HgIn2S4 in Fd-3m, wavelength: 355, thickness: 2000, diameter: 50, bias: 3, gap: HSE06, bands: hse06 by AMSET (on HSE06's bands) → mobility of electrons in the photodiode 336.9 cm²/(V s), mobility of holes in the photodiode 10.5 cm²/(V s)
Nd2CdO2Se2 in P4_2/nmc by r2SCAN (remark: 4f levels left out) → calculated Kane energy of the transition across the least direct gap 4.30 eV
CsInI2 in P21/c by r2SCAN+rVV10 → bulk modulus 11 GPa
Ruddlesden-Popper Sr2CoO4 by PBEsol+DMFT at 600 K with no U on the anions → daylight transmittance of a metal's 10 nm film by DMFT 74 %, weight of the conductivity under 0.5 eV by DMFT, as a share of the bands' 69 %, solar absorptance of a flat surface by DMFT 63.6 %, absorption coefficient at 5000 nm by DMFT 20.0 per μm, reflectance at 5000 nm by DMFT 69 %, paramagnet's gap in DMFT's optics 0.0 eV
La4GeTe3 in Cmmm by the Boltzmann equation for a metal (r2SCAN, scaled by Ziman's formula, with PBEsol's spin-orbit correction) → phonon-limited resistivity at 77 K by Ziman's formula 7.22 μΩ cm
HoHfB4 in P6/mmm by r2SCAN → volume 10.8 Å³ per atom
(10-10) Bi6ZrO12 surface in R-3 by r2SCAN+rVV10 (remark: perhaps lowered by a distortion) → surface energy 0.44 J/m²
Li4Ta3TeO12 in P1 by r2SCAN → spin polarisation of the current, negative for the minority spin 0.00 %, lowest plasma frequency of any direction 1.73 eV, highest plasma frequency of any direction 1.89 eV, resistivity times mean free path 49.0 10⁻¹⁶ Ω m², resistivity times mean free path, along the best axis 44.0 10⁻¹⁶ Ω m², resistivity times mean free path, along the worst axis 52.4 10⁻¹⁶ Ω m²